crystal, case, method, IP [eV], observed
CuPt-ordered GaP0.5As0.5, "(11-20) face, 4.0 Å film", DFT (LDA), 5.03, -
2H-SnS2, "2D sheet, 5 layers", PBE+D3(BJ), 6.58, "SnS2 (P-3m1): ionisation energy 6.44 eV (single crystal, 300 K, slight surface contamination, possible band bending, XPS)"